According to r²SCAN+rVV10, the (10-14) face of Ba2 H1 Sb1 (#166) (against: InP) (remark: a learned potential puts a cut that couldn't be used 0.06 J/m² lower; the crystal distorts in a learned potential) has an ionisation energy I at the semilocal level of 3.53 eV and a semilocal EA of 1.99 eV.
At the r²SCAN+rVV10 level, the (02-21) surface of Rb2Cd3SnP4 (P-3m1) shows an ionisation energy I at the semilocal level of 3.59 eV and a semilocal EA of 3.00 eV.
At the r²SCAN+rVV10 level, the (110) face of ordered Cd0.25Zn0.75Te (#215) shows an ionisation energy I at the semilocal level of 5.42 eV and a semilocal EA of 3.85 eV.
At the r²SCAN+rVV10 level, the (10-11) face of As1 B6 (#166) (atoms: as cut) shows an ionisation energy I at the semilocal level of 7.26 eV and a semilocal EA of 4.41 eV.